Computed values

RPBE on r2SCAN geometries run on Hf (hafnium) [No. 194], Ag_i migration (remark: the same calculation in r2SCAN missed its lab check) finished: E_saddle,max − E_sub = 3.25 eV